We ran AM05 on CaNiH3 [Pm-3m] (remark: doubtful: it includes the strain energy of another functional's geometry) and found that its enthalpy of formation is -0.56 eV atom⁻¹.